{"formula": "rock-salt HfN", "sg": "Fm-3m", "case": "(001) surface, 6.8 Å film", "xc": "DFT (PBE)", "work function [eV]": 2.33, "expt.": "HfN (Fm-3m): work function = 3.7 eV"}
{"formula": "monoclinic ordered Ta₀.₇₅Nb₀.₂₅NO", "sg": "Cm", "case": "substitutional C impurity at the N site (next to 1 Nb and 1 Ta), 12.5% C doping", "xc": "DFT (PBE)", "calculated largest energy gap near the Fermi level [eV]": 1.376, "calculated gap between the highest occupied and lowest unoccupied levels [eV]": 0.184}
{"formula": "NaYF4", "case": "(11-20) film, about 8 Å thick ({110} on the underlying cubic axes), with Sb for the outermost Y", "xc": "DFT (PBEsol)", "CBM depth below vacuum [eV]": 1.74}
{"formula": "rhombohedral BiLi₂NbO₆", "sg": "R3̄", "case": "substitutional Zr impurity at the Nb site, 1 of 4 replaced", "xc": "DFT (PBE)", "net spin magnetization integrated over the cell [Bohr magnetons]": 0.988, "highest spin moment of any atom [Bohr magnetons]": 0.061}
{"formula": "rhombohedral AlO₃Y(112̄0) surface", "sg": "R3̄c", "case": "thickness t = 7.9 Å", "xc": "DFT (PBEsol)", "average nearest-neighbor distance [Å]": 1.933, "height difference between the highest and lowest nuclei in the film [Å]": 7.142, "shortest interatomic contact [Å]": 1.829}
{"formula": "orthorhombic BaO₆PbZr₂", "sg": "Amm2", "case": "neutral O vacancy defect (3-fold site), simulation box of 30 atoms", "xc": "DFT (PBE)", "calculated largest energy gap near the Fermi level [eV]": 1.367}
{"formula": "tetragonal CuO₂Sn", "sg": "P4mm", "case": "substitutional Cd impurity at the Cu site, 1 of 8 replaced", "xc": "DFT (LDA)", "remark": "doubtful: it includes the strain energy of another functional's geometry", "substitution energy [eV]": -1.02}
{"formula": "monoclinic ordered Si₀.₅Ge₀.₅", "sg": "C2/m", "xc": "PET-MAD-S 1.6 (machine-learned potential)", "mean atomic volume [Å³/atom]": 21.4}